Computed values

Q: What does r²SCAN on HSE06 geometries give for Ge on Si's site next to Zn on Si's site in diamond cubic Si in Fd-3m (charge -1, spin 1/2, about Cs symmetry, nucleus: Ge with 3 Si at 2.38 to 2.39 Å and 1 Zn at 2.55 Å, part of the defect and with the most spin) (remark: sensitive to the k-mesh; the isotropic part lacks core polarization)?
A: The isotropic hyperfine coupling A_iso of the ⁷³Ge nucleus is -46.6 MHz and the anisotropic ⁷³Ge hyperfine coupling constant b (A∥ = a + 2b) is -16.2 MHz.

Q: What does r²SCAN+rVV10 give for a free-standing (111) slab of polar orthorhombic (Pca21) Hf0.5Zr0.5O2 with 5 cation layers (polar axis c, Hf and Zr in alternate planes, with 1 × (3 O replaced by 2 N) on each face per 45 Å² cell) (remark: not checked against measurements)?
A: The effective coordination number in cation layer 1, counted from the positively polarized surface is 5.3, the effective coordination number in cation layer 2, counted from the positively polarized surface is 6.4, the effective coordination number in cation layer 3, counted from the positively polarized surface is 6.5, the effective coordination number in cation layer 4, counted from the positively polarized surface is 6.5 and the effective coordination number in cation layer 5, counted from the positively polarized surface is 5.5.

Q: What does r²SCAN+rVV10 give for polar orthorhombic (Pca21) ZrO2 with Ce on 6.25% of the cation sites (clamped to the polar phase's (001) plane at +1% biaxial strain, in its own lowest orientation, one quasi-random Zr30Ce2O64 cell)?
A: The effective coordination number of Ce is 6.7, the average first-shell bond length of Ce is 2.271 Å, the effective coordination number of Zr is 6.7, the average first-shell bond length of Zr is 2.152 Å, the effective coordination number of O is 3.4 and the average first-shell bond length of O is 2.157 Å.

Q: What does RPBE give for the Σ83(119)[1-10] symmetric tilt grain boundary in fcc gold (remark: the same calculation in r2SCAN missed its lab check; a lower structure may exist; may depend on the cell's size)?
A: The specific grain boundary energy is 0.248 J m⁻².

Q: What does PBE0-D3(BJ)/SMD//B3LYP-D4 give for the aqueous cleavage of the Si-N bond of Si(OSiH3)2(OH)-NHSiH3 (a cluster model of silicon oxynitride) by H3PO4 (3 further explicit waters, etchant at 1 mol/L, associative path) (remark: this method missed its lab check)?
A: The relative Gibbs energy of the pre-reactive complex (25 °C, separated reactants as zero) is 20.4 kJ/mol, the first transition-state free energy referenced to the reactants at infinite separation (silicon–oxygen bond formation, 25 °C) is 40.8 kJ/mol, the Gibbs free energy of the intermediate (adduct) relative to the separated reactants at 25 °C is 10.0 kJ/mol, the G(TS2) − G(separated reactants) for the Si–N bond-breaking step at 25 °C is 17.2 kJ/mol and the ΔG of the product complex vs. separated reactants (25 °C) is -36.2 kJ/mol.

Task: estimate the r²SCAN+rVV10 result for Pca2₁ HfO2 with 3.12% Mg on cation sites, compensated by vacancies on 1.56% of O sites ((111) film at +3% biaxial strain, one quasi-random Hf31MgO63 cell).
Answer: cell volume divided by the number of cation sites 34.23 Å³, average polar distortion amplitude per anion, measured from the fluorite positions 0.233 Å and average in-plane stress (positive = tensile, negative = compressive) 9.2 GPa

Q: What does LDA give for polar orthorhombic (Pca21) Hf0.5Zr0.5O2 with Dy on 12.5% of the cation sites and compensating vacancies on 3.12% of the O sites (stress-free, one quasi-random Hf14Zr14Dy4O62 cell, single domain, axis 1 the long one and 3 along the polarization as counted from fluorite) (remark: not checked against measurements)?
A: The C11 is 353 GPa, the C22 is 391 GPa, the C33 is 393 GPa, the C23 is 142 GPa, the C13 is 134 GPa and the C12 is 160 GPa.

Q: What does HSE06 on r²SCAN+rVV10 geometries give for germanium substituting for aluminum at the 180-degree domain wall on (11-20) in wurtzite AlN (the armchair inversion boundary, charge +1, one defect per 107 Å² of wall, wall moving held flat) (remark: not checked against measurements; uncorrected for its images' field, which can attract the wall)?
A: The barrier to the wall stepping through the defect in the more favorable direction is 2.265 eV, the energy barrier for the domain wall to step through the defect in the harder direction is 2.265 eV, the overall barrier to wall passage through the defect, lower-barrier direction is 2.341 eV and the overall barrier to wall passage through the defect, higher-barrier direction is 2.342 eV.

Q: What does PBEsol on rescaled r²SCAN geometries give for a free-standing 0.43 nm thick (100) film of Mo3Si in Pm-3n (3 atomic layers, both faces Mo/Si-terminated, 300 K, current along the less conductive in-plane <100> axis) (remark: not checked against measurements)?
A: The ballistic electrical conductance per unit width with a rigid -0.2 eV shift of the Fermi level is 5.61 G₀/nm, the ballistic electrical conductance per unit width with a rigid -0.1 eV shift of the Fermi level is 5.78 G₀/nm, the ballistic electrical conductance per unit width with a rigid +0.1 eV shift of the Fermi level is 5.14 G₀/nm and the ballistic electrical conductance per unit width with a rigid +0.2 eV shift of the Fermi level is 5.17 G₀/nm.

Task: estimate the r²SCAN+rVV10//rev-vdW-DF2 result for the reaction N2* → 2 N* on Al/Sc-terminated Al3Sc(111) (remark: the same calculation in rev-vdW-DF2 missed its lab check).
Answer: activation energy from the adsorbed reactant 0.38 eV and TS energy vs. gas-phase reactant -0.56 eV

Q: What does r²SCAN+rVV10 give for the clean m-HfO2(-111) surface with an adsorbed Au_2 cluster (lowest form found, unreacted with the surface) (remark: this method missed its lab check)?
A: The binding energy per atom relative to isolated adatoms (positive = bound) is 1.05 eV, the binding energy of one atom to the rest of the adsorbed cluster, relative to an isolated adatom (positive if bound) is 2.10 eV, the ΔE per atom relative to bulk metal is 1.28 eV and the per-atom atomisation energy of the adsorbed cluster into gas-phase atoms, leaving the clean slab is 2.54 eV.

Q: What does r2SCAN give for the (Si_In–H_i) defect complex in cubic indium sesquioxide (charge +2, C1 symmetry, local vibrational mode: the 3rd highest of 7, a bend or wag of H across its bond to O)?
A: The vibrational frequency in the harmonic approximation is 938 cm^-1, the wavenumber ν̃ in the harmonic approximation for ²H on the defect's H site is 687 cm^-1 and the harmonic LVM frequency with one ¹⁶O located 0.98 Å from the defect H replaced by ¹⁸O is 936 cm^-1.

Task: estimate the optB88-vdW//rev-vdW-DF2 result for an overlayer of OH on Si-terminated C54-phase TiSi2(111) (1.36 nm² cell) (remark: not checked against measurements; the surface itself rearranges; at best metastable in rev-vdW-DF2; lies above a mixture of thinner and denser layers in rev-vdW-DF2; may be far too high, as forms that rebuild the surface were set aside).
Answer: average formation energy per adsorbate at a coverage of 16.1 nm⁻², relative to gas-phase H2O and H2 -1.03 eV

Q: What does r2SCAN give for S substituting for W at the tetragonal WSi2(110)/Ta-terminated WC-type TaN(0001) coincidence interface (substituting on the most open W site, one solute atom per 0.71 nm², matched at 4:9 surface cells, rotated by 0.2°, TaN strained by 3.1% and 2.3%) (remark: not checked against measurements; an idealized interface, with no sites tried inside the TaN; the solute relaxes over 1 Å off that site)?
A: The solute segregation energy, referenced to a substitutional site in bulk WSi2 (negative values favour segregation) is -3.45 eV.

Task: estimate the HSE06 result for the point defect N_O in alpha-quartz silicon dioxide in #154 (charge 0, spin 1/2, about C1 symmetry, nucleus: O with 2 Si at 1.61 to 1.62 Å, 2.74 Å from the atom with the most spin).
Answer: ¹⁷O A-tensor eigenvalue of smallest magnitude 1.41 MHz, ¹⁷O A-tensor eigenvalue of intermediate magnitude 1.86 MHz, largest-magnitude principal value of the ¹⁷O hyperfine tensor -3.74 MHz and core contribution to the ¹⁷O Fermi contact term 1.28 MHz

Q: What does HSE06 (partly with r²SCAN force constants) + T-matrix and Boltzmann transport give for the point defect Zn_i in MgO (magnesia) (charge +2, no free-carrier scattering, 1e20 defects/cm³) (remark: the same calculation in r2SCAN missed its lab check on dopants that give free carriers; the defect's scattering is probably a little low)?
A: The suppression of the phonon thermal conductivity at 300 K is 43 % and the thermal resistivity increment ΔW (300 K) is 14 m K/kW.

Task: estimate the LC-ωPBE-D3(BJ)/SMD//B3LYP-D4 result for the cleavage of the Ge–O bond by aqueous HF2⁻ in the GeCl(OH)2-OGeH3 cluster model of GeO2 (3 further explicit waters, etchant at 1 mol/L, associative path) (remark: this method missed its lab check).
Answer: ΔG of the product complex vs. separated reactants (25 °C) 1.7 kJ/mol

Task: estimate the B3LYP-D4/C-PCM result for the third intermediate in the aqueous cleavage of the Si-N bond of SiH2(NH2)-NHSiH3 (a cluster model of hydrogen-rich nitride or polysilazane) by water (3 further explicit waters, in pure water, associative path; at this point: adduct).
Answer: silicon–nitrogen separation along the bond to the leaving group 2.106 Å, new Si–O bond length 1.607 Å and bond angle between the newly attached and departing groups 92 degrees

Task: estimate the RPBE result for Ni2In3 in #164 (remark: not checked against measurements).
Answer: combined area of the spin-up and spin-down Fermi surfaces 20.3 Å⁻², ⟨v_F⟩ 7.23 ×10⁵ m/s and Fermi-level DOS per atom 0.363 states/(eV atom)

Task: estimate the r²SCAN-D4/SMD//B3LYP-D4 result for the aqueous cleavage of the Ti-N bond of Ti(NH2)3-NHTi(NH2)3 (a cluster model of a nitrogen-rich nitride of Ti) by HF with H3O⁺ (3 further explicit waters, etchant at 1 mol/L, its parts already together, a path on which the metal first binds the new group) (remark: this method missed its lab check; the change with temperature is unreliable; the vibrations don't confirm a saddle; a lower path may exist; the metal has fewer neighbors than in many solids, so may react far more easily than its film; the metal may hold too few waters; ωB97M-V's barriers on metals are below measured ones; forms with a further bridge, which can be much lower, were left out).
Answer: log10 of the reaction rate per bond in 1/s from the Eyring equation at 80 °C with the preassociated etchant complex at 1 M -4.6

Q: What does transition-state theory on HSE06-D3(BJ)//r²SCAN+rVV10 give for Mo(CO)6 adsorbed on a full inhibitor layer of HCOOH (bound by HCOOH + NH2* → CHO2* + NH3; 4.3 per nm²), less one molecule per cell, on NH2/NH-terminated amorphous Si3N4 (4.3 NH2/nm², 4.3 NH/nm²) (1.16 nm² cell, gas at 10 Pa) (remark: not checked against measurements; one patch of a glass that a learned potential made; the slab has a lower form; with estimated vibrations)?
A: The log10 of the equilibrium site occupancy (fraction of sites) by the intact molecule at 250 °C, neglecting reactions is -6.6.

Task: estimate the r²SCAN + T-matrix and Boltzmann transport result for interstitial Fe in C in Fd-3m (neutral, 2 unpaired electrons, 1e20 defects/cm³) (remark: this method missed its lab check; leaves out scattering by the defect's spin or reorientation).
Answer: mean defect scattering rate of 4 THz phonons 3.6 ns⁻¹, mean defect scattering rate of 6 THz phonons 45 ns⁻¹, mean defect scattering rate of 8 THz phonons 500 ns⁻¹, mean defect scattering rate of 12 THz phonons 180 ns⁻¹, mean defect scattering rate of 16 THz phonons 220 ns⁻¹ and mean defect scattering rate of 24 THz phonons 210 ns⁻¹

Q: What does rev-vdW-DF2//r²SCAN+rVV10 give for the reaction [C5H7N2]* + Ru(tmm)(CO)3 → [C5H7N2]Ru(tmm)(CO)2* + CO (Ru(tmm)(CO)3 = tricarbonyl(trimethylenemethane)ruthenium) at a full inhibitor layer of 1,3-dimethylimidazol-2-ylidene (bound by IMe → C5H7N2* + ½ H2; 3.8 per nm²) on Ru(0001) (clean surface) (1.57 nm² cell) (remark: not checked against measurements; from a constrained structure, not a true saddle)?
A: The TS energy relative to separated reactants is 4.13 eV and the ΔE‡ (from the adsorbed state) is 4.58 eV.

Task: estimate the harmonic transition-state theory on optB88-vdW//rev-vdW-DF2 result for the dissociation of adsorbed B2 to 2 adsorbed B atoms on the Si termination of tetragonal WSi2(112) (remark: the same calculation in rev-vdW-DF2 missed its lab check on barriers; the surface itself rearranges; the barrier may be too low, as DFT didn't follow the whole path).
Answer: log10 k_f(200 °C) in s⁻¹ -3.9, log10 k_f(300 °C) in s⁻¹ -0.9 and log10 k_f(400 °C) in s⁻¹ 1.2

Q: What does RPBE on r²SCAN+rVV10 geometries give for one Pd atom adsorbed on 2% biaxially tensile-strained free-standing pristine monolayer 1H-MoS2 (remark: the same calculation in r2SCAN+rVV10 missed its lab check)?
A: The binding energy at the most stable site, relative to the free atom (positive = bound) is 1.65 eV and the relative energy of the permeation transition state (reference: isolated atom) is 3.00 eV.

Q: What does r2SCAN give for the Σ21 (4-21)[11-2] symmetric tilt grain boundary in fcc Cu?
A: The r_max of interstitial sites (site centre to nearest nucleus) is 1.99 Å.

Q: What does CCSD(T)//ωB97X-D3(BJ) give for the gas-phase ion-pair formation e⁻ + InH2I → InH2⁺ + I⁻ + e⁻ (remark: not checked against measurements)?
A: The thermochemical threshold E_th(0 K) is 6.77 eV.

Task: estimate the B2GP-PLYP-D3(BJ)//ωB97X-D3(BJ) result for dissociative electron capture by gaseous B(CF3)Cl2 to give B(CF3)Cl⁻ and atomic chlorine (remark: not checked against measurements; a ground state's spin is unsure).
Answer: thermochemical threshold E_th(0 K) 3.74 eV

Q: What does HSE06 on r²SCAN geometries give for an H atom (of a hydroxyl; nearest O at 0.970 and 2.22 Å; its O has Zn at 1.97 Å (which has 4 O), In at 2.15 Å (5 O)) at interstitial H (charge +1; as a hydroxyl; nearest metals Zn at 2.5 Å, In at 2.5 Å, Zn at 2.8 Å, In at 2.8 Å and Zn at 2.8 Å) in amorphous In-Ga-Zn oxide (In:Ga:Zn = 1:3:6) (remark: such values missed their lab check, which had only other elements; a learned potential made the glass)?
A: The ²H quadrupole coupling constant C_Q is 0.285 MHz and the EFG asymmetry parameter η is 0.08.

Q: What does HSE06 (partly with r²SCAN force constants) + T-matrix and Boltzmann transport give for Fe on C's site in 3C-SiC in F-43m (charge +1, 1 unpaired electron, Fe relaxed off the site, like an interstitial beside a vacancy, no free-carrier scattering, 1e20 defects/cm³) (remark: the same calculation in r2SCAN missed its lab check on dopants that give free carriers; the defect's scattering is probably a little low; leaves out scattering by the defect's spin or reorientation; from a small supercell, whose images affect the defect strongly)?
A: The mean defect scattering rate of 2 THz phonons is 0.95 ns⁻¹, the mean defect scattering rate of 3 THz phonons is 13 ns⁻¹, the mean defect scattering rate of 4 THz phonons is 250 ns⁻¹, the mean defect scattering rate of 6 THz phonons is 170 ns⁻¹, the mean defect scattering rate of 8 THz phonons is 170 ns⁻¹ and the mean defect scattering rate of 12 THz phonons is 140 ns⁻¹.

Task: estimate the PBEsol result for Pd2Zn in #62 (r2SCAN structure, axes b < a < c).
Answer: ballistic-limit conductance per cross-sectional area, current crossing the (001) plane 0.454 ×10¹⁵ S/m², ballistic-limit conductance per cross-sectional area, current crossing the (100) plane 0.474 ×10¹⁵ S/m², ballistic-limit conductance per cross-sectional area, current crossing the (010) plane 0.299 ×10¹⁵ S/m², ballistic-limit conductance per cross-sectional area, current crossing the (110) plane 0.402 ×10¹⁵ S/m², ballistic-limit conductance per cross-sectional area, current crossing the (101) plane 0.496 ×10¹⁵ S/m² and ballistic-limit conductance per cross-sectional area, current crossing the (011) plane 0.357 ×10¹⁵ S/m²

Task: estimate the harmonic transition-state theory on r²SCAN+rVV10//rev-vdW-DF2 result for the reaction MoO2I* → MoO2* + I* on Si-terminated hexagonal MoSi2(10-11) (remark: the same calculation in rev-vdW-DF2 missed its lab check on barriers; the barrier may be too low, as DFT didn't follow the whole path).
Answer: log10 k_f(200 °C) in s⁻¹ 4.6, log10 k_f(300 °C) in s⁻¹ 5.9 and log10 k_f(400 °C) in s⁻¹ 6.9